DFT results

According to PBEsol, cubic cesium germanium bromide (Pm-3m, #221) has a conduction-band effective mass of 0.07 mₑ.
At the PET-MAD-S 1.6+D3(BJ) (machine-learned potential) level, Sb4S2TeSeI4 (Pm) (2 + 2 superlattice) shows an average volume per atom of 32 Å^3/atom.
At the HSE06@PBE level, an atomically thin sheet of WS2 (tungsten disulfide) (remark: doubtful: the step to a band edge, which was taken from another method's bands, may not hold here) shows an E_vac − E_CBM of 3.3 eV.
According to PET-MAD-S 1.6 (machine-learned potential), InBPSb (P3m1, #156) has an average volume per atom of 22 Å^3/atom.